{"compound": "clean copper (110) surface", "system": "ordered monolayer of the carboxylic acid C5H10O2 (R-COOH → RCOO* + ½ H2, R = butyl), surface density 5.58 molecules per nm², 1 in each cell", "method": "r²SCAN+rVV10 on rev-vdW-DF2 geometries", "remark": "not checked against measurements; a thicker slab binds a little more weakly", "monolayer formation energy per molecule from the uncoated substrate and the vapor (negative values favorable) [eV]": -1.67}
{"compound": "wurtzite Al0.67Sc0.33N carrying Hf on the cation sublattice at 8.33% site occupancy and C on the anion sublattice at 8.33% site occupancy", "system": "stress-free, Al28Sc16Hf4C4N44 SQS supercell, one configuration", "method": "r2SCAN", "remark": "the same calculation in r2SCAN+rVV10 missed its lab check", "kt² [%]": 24.1}
{"compound": "Ge–Ge bond rupture on OH⁻ attack in aqueous medium (germanium represented by the cluster Ge(GeH3)(OH)2–GeH3)", "system": "6 additional explicit water molecules, 1 M etchant, associative mechanism", "method": "ωB97M-V/SMD//B3LYP-D4", "remark": "this method missed its lab check", "Gibbs energy ΔG of the post-reactive complex relative to the reactants at infinite separation (25 °C) [kJ mol⁻¹]": -15.9}
{"compound": "AlN(10-10), with one NH2 on each top Al and one H on each top N", "system": "N atom (in CH6AlN2; bonded to H, N and Al; accepting 2 H bonds from N, donating an H bond to N) of the adsorbed product of the step N-AlMe2* + N2H4 → N-AlMe(NHNH2)* + CH4 (earlier: AlMe3 monomer binds at N-H and loses Me as CH4), coverage 1.08 per nm²", "method": "PBEsol ΔSCF on r²SCAN+rVV10 geometries", "remark": "not checked against measurements; the product may have lower forms", "chemical shift ΔE_b of the nitrogen 1s binding energy relative to nitrogen bonded to 2 hydrogen atoms and to nitrogen in N2H4 vapour [eV]": -3.61}